At the rev-vdW-DF2 level, an antiparallel bilayer of GaSe-type AlS on GaS sliding from AbbA BaaB to AbbA CbbC stacking (sites lettered from the bottom, anions in capitals, strained to a common lattice) (remark: not checked against measurements) shows a unit-cell parameter of 3.583 Å, a change in the electrostatic potential discontinuity, top-side minus bottom-side vacuum of 26.3 mV, a switchable P_2D (half the absolute change in vertical dipole per area) of 0.116 pC/m and a peak interlayer shear stress (out of AbbA BaaB stacking) of 272 MPa.

At the r2SCAN+rVV10//rev-vdW-DF2 level, SiH3Cl/CoSi2(111) (Si-terminated) with 4.0 Cp/nm² preadsorbed (1.49 nm² surface supercell) (remark: the same calculation in rev-vdW-DF2 missed its lab check on clean surfaces; the layer has a lower arrangement that the search missed; the clean surface's cell may differ in width) shows a change in adsorption energy relative to the clean surface (positive = weaker binding) of -0.12 eV.

According to r²SCAN, interstitial B at the coincidence interface of Al3Sc(111) with N-terminated WC-type TaN(0001) (most stable site, one solute atom per 0.87 nm², matched at 1:4 surface cells, rotated by 0°, TaN strained by -1.6% and -1.6%) (remark: an idealized interface, with no sites tried inside the TaN) has a shortest B-Sc distance from the solute of 2.21 Å and a Voronoi cell volume of the B solute of 9.5 Å3.

According to optB88-vdW//rev-vdW-DF2, the reaction Cu(acac)2* + H* → Cu(acac)* + Hacac* on Al-terminated θ-CuAl2(001) precovered with 16.4 H per nm² (1.83 nm² cell, Hacac: acetylacetone (enol), acac: acetylacetonate) (remark: the same calculation in rev-vdW-DF2 missed its lab check on clean surfaces' barriers; the surface itself rearranges; the layer rearranges into a higher form than its reference, and a lower one may exist; may include a further rebuilding of the surface; only an estimate, as no saddle converged; further bonds break past the saddle) has a reaction barrier referenced to the separately adsorbed reactants of 2.05 eV.

At the r²SCAN level, an In atom (with a share of the trapped electrons; neighbours O at 2.12, 2.28, 2.34, 2.38 and 2.43 Å; nearest metal Zn at 2.77 Å; 2.74 Å from the defect) at interstitial H (charge -1; as a hydroxyl; nearest metals Zn at 2.5 Å, In at 2.5 Å, Zn at 2.5 Å, Zn at 2.6 Å and In at 2.7 Å) in amorphous oxide with a metal composition of In:Ga:Zn = 2:1:3 (remark: a learned potential made the glass; it may ionize in a larger cell; metals trap two of the electrons, and in HSE06 such forms are almost never as stable as charge +1) shows a change in atomic-sphere s occupancy Δns (same atom, with the defect minus without) of 0.13.

According to r2SCAN+rVV10, the band of the O-H stretch of OH bonded to Zr (the highest in wavenumber of 3 such; one mode per cell) at the reacting site before the step Zr-O-H* + HfCl4 → Zr-O-HfCl3* + HCl (earlier: ZrCl4 binds at O-H and loses Cl as HCl, then H2O replaces the grafted group's Cl with OH, releasing HCl (three times)) on α-cristobalite SiO2(101) with a single-silanol density of 4.9 nm⁻² (1.6 nm² supercell) (remark: not checked against measurements) has an IR intensity per cell with the field normal to the surface of 120 km/mol.

At the LAK on r2SCAN geometries level, a Zn atom (bonded to 4 O at 1.91 to 2.06 Å) in amorphous InZnO_x (In/Zn = 1/5) (defect-free, melt-quenched sample 5) (remark: such values missed their lab check; a learned potential made the glass) shows a zinc-67 quadrupolar coupling C_Q of 16.6 MHz.

According to RPBE//r2SCAN+rVV10, the ligand transfer F* + CCl4 → Cl* + CFCl3, which hands Cl to a top Zn atom (originally bonded to 4 F and 1 O) on (10-10) surface of fluorinated wurtzite-type ZnO, 11.9 F atoms/nm² (surface unit cell of 1.34 nm²) (remark: r2SCAN+rVV10 missed its lab check on barriers; a higher saddle may lie on the way; the surface is metastable, as it has a lower form) has a reverse barrier from the adsorbed products of 0.62 eV.

According to LAK on r2SCAN geometries, an O atom (bonded to 3 In and 1 Zn; to 3 In without the defect; 2.61 Å from the defect) at interstitial H (charge -1; as a hydroxyl; nearest metals Zn at 2.4 Å, Zn at 2.5 Å, In at 2.9 Å, Zn at 3.0 Å and In at 3.1 Å) in amorphous InZnO_x (In/Zn = 1/2) (remark: such values missed their lab check; a learned potential made the glass; it may ionize in a larger cell; metals trap two of the electrons, and in HSE06 such forms are almost never as stable as charge +1; includes a lasting rearrangement of the glass; the sign means little, as η is near 1) has a ¹⁷O quadrupole coupling C_Q (eQV_zz/h) of -3.66 MHz.

According to HSE06 ΔSCF on r2SCAN geometries, the vacancy-titanium pair (V_{Hf}–Ti_{Hf}) in zircon-type HfSiO4 (charge 0, atom: O with 1 O at 1.49 Å and 1 Si at 1.70 Å, 1.9 Å from the defect) (remark: such values missed their lab check) has a ΔEB(O 1s) relative to the perfect crystal of 2.02 eV.

At the harmonic transition-state theory on RPBE//rev-vdW-DF2 level, the reaction RuH2(PF3)4* → RuH(PF3)4* + H* on Al-terminated RuAl(100) precovered with 13.6 H per nm² (1.61 nm² cell) (remark: an adsorbed state may be short-lived; it may split as it lands; only an estimate, as no saddle converged; may be too fast, as any rise to the separated fragments isn't counted) shows a log₁₀ of the forward rate constant kf (s⁻¹) at 200 °C of 11.6, a log₁₀ of the forward rate constant kf (s⁻¹) at 300 °C of 11.8 and a log₁₀ of the forward rate constant kf (s⁻¹) at 400 °C of 11.9.

According to r2SCAN on HSE06 geometries, a mercury atom occupying a silicon lattice site (Hg_{Si}) in β-Si3N4 (charge +1, spin 3/2, about C1 symmetry, nucleus: N with 2 Si at 1.71 to 1.73 Å and 1 Hg at 2.06 Å, 3.45 Å from the atom with the most spin) (remark: the ground state is unsure) has a ¹⁴N nuclear quadrupole coupling constant of 1.99 MHz and a spin density integrated over the atom's Voronoi cell of 0.495 electrons.

At the r2SCAN+rVV10 level, the reaction Si-N + HBr → Si-Br + H-N of one molecule with one Si-N bond in vitreous Si4O5N2 (one scissile bond (1.75 Å) chosen for a low-lying product state, attacked Si centre bound to 2 O and 2 N, leaving-group N bound to 3 Si at 88° and 137° to the scissile bond) (remark: this method missed its lab check on reaction energies; a learned potential made the glass) shows a net reaction energy E_rxn (reference: molecule in vacuum and empty glass matrix, negative values favorable) of -1.57 eV.

At the PBEsol on HSE06 geometries level, the vacancy-magnesium pair (V_{N}–Mg_{B}) in h-BN [P63/mmc] (at the measured lattice, charge -1, spin 1/2, about Cs symmetry, nucleus: B with 3 N at 1.43 Å, 2.42 Å from the atom with the most spin) shows an isotropic hyperfine parameter a for ¹¹B of 2.92 MHz, a b(¹¹B) (A∥ = a + 2b) of 3.28 MHz, a ¹¹B quadrupolar coupling constant CQ of 3.34 MHz and a spin density integrated over the atom's Voronoi cell of 0.045 electrons.

According to r2SCAN on r2SCAN+rVV10 geometries, intact adsorbed Cl2 on fluorine-terminated m-HfO2(001) with a bridging F density of 7.6 nm⁻² (surface coverage 0.95 nm⁻²) (remark: one of several forms of this termination; the surface is metastable, as it has a lower form) has an E_vac(with adsorbate) − E_vac(without adsorbate) of -0.18 eV.

According to PBEsol, disorder due to antisite defects in cubic Co1 Si1 [P213] (Bragg–Williams order parameter 0.75, with 1 for perfect order and 0 for complete disorder, initialized ferromagnetically) has a ρ_calc of 6.59 g cm⁻³ and a ΔV/V0 vs. the defect-free crystal with equal site count (uncertainty ≥ 0.5 percentage points) of 4.0 %.

According to LAK on r2SCAN geometries, an O atom (bonded to 2 Ga and 2 Zn; 3.57 Å from the defect) at an O vacancy holding one H (charge +1; as H on metal; the missing O was bonded to 2 Ga and 2 Zn; nearest metals Ga at 2.2 Å, Zn at 2.4 Å, Ga at 2.4 Å, Zn at 2.6 Å and Ga at 3.5 Å) in amorphous GaZnO_x (Ga/Zn = 2/1) (remark: such values missed their lab check; a learned potential made the glass) has a ¹⁷O quadrupole coupling C_Q (eQV_zz/h) of -2.80 MHz.

At the HSE06-D3(BJ)//r2SCAN+rVV10 level, the etch step Cl(g) → Cl (on its neighbour Si), with none of the surface's bonds parted (the first reaction of Cl• near the Si-Si back bond of (*O)(*Si)(*SiCl)SiCl; O inserted in one of its back bonds) on Si(100)-(2×1) surface with every surface dimer terminated by one Cl per atom (surface unit cell of 1.18 nm²) (remark: not checked against measurements; without the halogen atom's spin-orbit coupling) shows an E_ads of the reactant prior to reaction (more negative = stronger binding) of -0.21 eV.

According to harmonic transition-state theory on r2SCAN+rVV10//rev-vdW-DF2, Zr(CH3)Cl3* → ZrCl3* + CH3* on D0₂₃ ZrAl3(110) (Al-terminated) (remark: the same calculation in rev-vdW-DF2 missed its lab check on barriers; the saddle has no imaginary mode on a rigid slab) has a log₁₀ of the forward rate constant kf (s⁻¹) at 200 °C of 6.6, a log₁₀ of the forward rate constant kf (s⁻¹) at 300 °C of 7.9, a log₁₀ of the forward rate constant kf (s⁻¹) at 400 °C of 8.9 and a base-10 logarithm of the per-site reverse rate constant in s⁻¹ at 300 °C and unit coverages of 11.8.

According to DD-PBE0 on HSE06 geometries, the vacancy-silicon pair (V_{O}–Si_{Hf}) in ordered Hf0.5Zr0.5O2 [Pc] (polar orthorhombic phase, Hf and Zr in alternate (001) planes, charge -1, spin 1/2, on the O site with 2 Hf and 1 Zr at a mean 2.11 Å, about C1 symmetry, nucleus: O with 2 Zr at 2.07 to 2.12 Å and 1 Hf at 2.13 Å, 2.77 Å from the atom with the most spin) has an isotropic ¹⁷O hyperfine constant A_iso of -26.9 MHz, an A_dip(¹⁷O) (A∥ = A_iso + 2A_dip) of -2.96 MHz and a spin density integrated over the atom's Voronoi cell of 0.031 electrons.

According to LAK on r2SCAN geometries, an O atom (bonded to 2 In and 1 Ga; 3.19 Å from the defect) at interstitial H (charge +1; as a hydroxyl; nearest metals Ga at 2.4 Å, Ga at 2.7 Å, Ga at 2.7 Å, Ga at 3.4 Å and In at 3.5 Å) in amorphous oxide with a metal composition of In:Ga:Zn = 2:3:1 (remark: such values missed their lab check; a learned potential made the glass) has a ¹⁷O quadrupole coupling C_Q (eQV_zz/h) of 4.74 MHz.

According to r2SCAN on HSE06 geometries, Tc on Al's site in α-Al2O3 [R-3c] (charge 0, spin 1, about C1 symmetry, nucleus: Tc with 6 O at 2.00 to 2.06 Å, part of the defect and with the most spin) has a spin density integrated over the atom's Voronoi cell of 1.612 electrons.

At the r2SCAN+rVV10 level, a ferroelectric Pca2_1 Hf0.5Zr0.5O2(001) film sandwiched between Ta-terminated TaN(111) electrodes under short-circuit conditions (8 cation planes thick, ordered alloy, rock-salt TaN strained to fit the film, abrupt single-domain model, polarization counted from cubic fluorite, with 1/2 O added and 1/2 H added for each outermost cation at its top interface, polarized away from the top interface, at the interface that the polarization points toward) (remark: not checked against measurements; an electrode reconstructed) shows a height of the first electrode layer above the film's outermost cations of 2.52 Å, a buckling of the interfacial electrode plane of 0.42 Å, a net Bader charge on the half of the electrode adjacent to the interface of 1.37 e/nm², an average atoms-in-molecules (AIM) charge q(O) of the film's outermost oxygen of -1.32 e and a z(outermost O) − z(outermost cations) in the film (z pointing outward) of 1.00 Å.

According to rev-vdW-DF2, the surface reaction C2H4(a) → 2 CH2(a) on Si-terminated NiSi2 (111) precovered with 15.6 Si per square nanometre (1.15 nm² surface supercell) (remark: the surface itself rearranges) has a dTS(C–C) of the breaking bond of 2.23 Å, an absolute value of the transition-state imaginary frequency, frozen slab of 408 cm-1, a net charge on the adsorbate at the saddle point (Bader partitioning) of -1.55 e and a zero-point energy correction to the forward activation energy of -0.11 eV.